r²SCAN run on HfCoRhSn (F-43m, no. 216) finished: formation energy from the elements = -0.62 eV/atom
r²SCAN run on LaPtSn2 (P2_1/m, no. 11) finished: formation energy from the elements = -0.95 eV/atom